Computed values

PBEsol run on Cd3HgTe4 [Cm] finished: shortest Te–X distance (X in the first shell) = 2.811 angstrom, first-shell Te bond distance (max.) = 2.821 angstrom
rev-vdW-DF2 run on monoclinic SnGeSeTe [#6] finished: shortest Te–X distance (X in the first shell) = 2.752 angstrom, first-shell Te bond distance (max.) = 3.514 angstrom
PBE+D3(BJ) run on monoclinic As₂Te₃ [#12] finished: shortest Te–X distance (X in the first shell) = 2.685 angstrom, first-shell Te bond distance (max.) = 3.126 angstrom
PBEsol run on monoclinic MnSeTe [#14] finished: shortest Te–X distance (X in the first shell) = 2.523 angstrom, first-shell Te bond distance (max.) = 2.849 angstrom
r2SCAN run on monoclinic ordered CdSe₀.₃₇₅Te₀.₆₂₅ [#6] finished: shortest Te–X distance (X in the first shell) = 2.796 angstrom, first-shell Te bond distance (max.) = 2.847 angstrom
r2SCAN run on Ge2BiSb3Te8 [Pm] finished: shortest Te–X distance (X in the first shell) = 2.722 angstrom, first-shell Te bond distance (max.) = 3.911 angstrom
PBE+D3(BJ) run on monoclinic In₃GaTe₂Se₂ [#8] finished: shortest Te–X distance (X in the first shell) = 2.691 angstrom, first-shell Te bond distance (max.) = 2.839 angstrom
rev-vdW-DF2 run on monoclinic FeSbTe₄ [#10] finished: shortest Te–X distance (X in the first shell) = 2.570 angstrom, first-shell Te bond distance (max.) = 2.597 angstrom